First-principles data

Crystal	Symmetry	Case	Method	Remark	Result	observed
V₂Si	No. 140	-	DFT (r2SCAN)	-	B0 203 GPa	-
Ir₆NbTi₅(100) slab	No. 71	-	DFT (r2SCAN)	-	workfunction 4.5 eV	-
MgNiO2	I41/amd	-	r2SCAN+U	-	B0 189 GPa	-
Al₂HgSe₄	No. 227	-	DFT (r2SCAN)	-	B0 71 GPa	Al2HgSe4 (defect chalcopyrite, I-4): bulk modulus 66 GPa
Hf₃GeO₈	No. 121	-	hybrid DFT (HSE06)	-	calculated electronic band gap 6.4 eV	-
ZrHf₂C₂(101̄) slab	No. 12	-	DFT (r2SCAN)	on (10−1), N next to Hf and Zr, H to C	E_ads(dissociated NH₃, adjacent fragments, r2SCAN) -1.39 eV	-
Ni₃CaBaGe₂(001) slab	No. 51	-	RPBE	-	RPBE adsorption energy of OH -2.03 eV; ΔE_Cl (RPBE) -2.96 eV; Cl adsorption energy minus OH adsorption energy (RPBE) -0.929 eV	-
zincblende zinc oxide	-	-	hybrid DFT (HSE06)	-	calculated electronic band gap 2.4 eV	band gap 3.27 eV (zinc blende)
In₂HgSe₂	No. 166	-	vdW-DF3-opt2	-	volume 31 A^3/atom	-
Al₃Cu₈	No. 12	-	r2SCAN+rVV10	-	shear modulus G 47 GPa; E 129 GPa	-
Al₄Ni₂Li₃	No. 164	-	DFT (r2SCAN)	-	E_form -0.4 eV/atom	-
Pt₃Si₄	No. 12	-	DFT (r2SCAN)	-	net magnetic moment μ 0.0 μB/atom	-
Ti2Ni3Zn	P63/mmc	(11-20) surface	DFT (r2SCAN)	-	workfunction 4.2 eV	-
ZnAgZr	No. 129	-	DFT (r2SCAN)	-	volume 18 A^3/atom	-
TaBaRbS₄	No. 62	gap: HSE06, wavelength: 589, thickness: 500	r2SCAN with independent particles and HSE06's gap, at 589 nm	-	refractive index at 589 nm (for photon energies below the direct gap) 2.28; double refraction at 589 nm (if that is longer than the direct-gap wavelength) 0.035	-
MoIn₈Mg₇F₄₀	No. 2	-	DFT (r2SCAN)	the magnetic order is undecided	net magnetic moment μ 0.1 μB/atom	-